compound & symmetry & system & theory & remark & result & experiment \\
\hline
LiHgSeI & R3m & - & PBEsol & without LO-TO splitting & ω$_{max}$(Γ) 339 cm⁻¹ & - \\
Ba$_{2}$V$_{3}$O$_{9}$ & P2$_{1}$ & uniaxial [001] strain of +2.25%, laterally clamped & HSE06 & - & largest atomic spin magnetic moment 0.782 Bohr magnetons; E$_{strained}$ − E$_{unstrained}$ 2.938 meV atom⁻¹; σ (uniaxial, tension positive) 2.777 GPa & - \\
KIrS$_{2}$ & P6$_{3}$/mmc & - & PET-OMAD-S (machine-learned potential) & without LO-TO splitting & ω$_{max}$(Γ) 341 cm⁻¹ & - \\
CdAlSiN$_{3}$ & P2$_{1}$ & - & r2SCAN & - & lowest ω$_{opt}$(Γ) (< 0 if imaginary) 114.4 cm⁻¹ & - \\
CaRh$_{2}$ & Fd$\bar{3}$m & - & r2SCAN & - & theoretical band gap 0.0 eV & band gap 0 eV (C15, a metal, no gap) \\
LiFeI$_{4}$ & I$\bar{4}$ & - & PBEsol & - & D$_{calc}$ 4.302 g/cm3; average nearest-neighbor distance 2.561 Å; length of lattice vector a 6.192 Å; lattice constant c 11.49 Å; mean bond length between the Li site and its 4 nearest neighbours 2.743 Å & - \\
Mg$_{3}$Hg$_{3}$S$_{4}$Se$_{2}$ & P4mm & - & PBEsol & - & theoretical band gap 0.0 eV & - \\
RbNa2Sc3S6 & Cm & on the lattice of RbNa2Sc3Se6 & PBEsol & doubtful: a control may not isolate what it is meant to, or may not be quite as described; without LO-TO splitting & ω$_{max}$(Γ) 306 cm⁻¹ & - \\
CaCd$_{2}$ZnSe$_{4}$ & R3m & - & r2SCAN+D3(BJ) & - & electron effective mass m* 0.14 m_0 & - \\
MgSeO$_{4}$ & I$\bar{4}$ & biaxially strained by +0.75% in the (001) plane & r2SCAN & without LO-TO splitting & ω$_{max}$(Γ) 916 cm⁻¹ & - \\
NaTlFe$_{2}$O$_{4}$ & C2 & - & PBEsol & - & total magnetic moment per atom 0.0 μB/atom & - \\
Nb2MoZn & P4/mmm & - & optB88-vdW & - & V/N 17 Å³/atom & - \\
RbYIn2Br6 & R3 & - & r2SCAN & without LO-TO splitting & ω$_{max}$(Γ) 179 cm⁻¹ & - \\
Cd$_{4}$PbTe$_{5}$ & R3m & - & r2SCAN & - & formation energy per atom -0.5 eV atom⁻¹ & - \\
TiPd$_{2}$ & I4/mmm & under uniaxial strain of -1% in the [001] direction & TPSS & - & theoretical band gap 0.0 eV & - \\
Ti3SnN2 & P63/mmc & - & PBEsol & - & V/N 12 Å³/atom & - \\